DFT results

amorphous InGaZnO4 (cooled at 3 K/ps), In atom (bonded to 5 O; 3.02 Å from the defect) at an O vacancy (charge 0; the missing O was bonded to 2 In, 1 Ga and 1 Zn; nearest metals Zn at 1.5 Å, In at 1.9 Å, Ga at 2.1 Å, In at 3.0 Å and Ga at 3.6 Å) | LAK on r2SCAN geometries (remark: such values missed their lab check, which had only other elements; a learned potential made the glass; includes a lasting rearrangement of the glass; the sign means little, as η is near 1) | quadrupole coupling C_Q of ¹¹⁵In: -293 MHz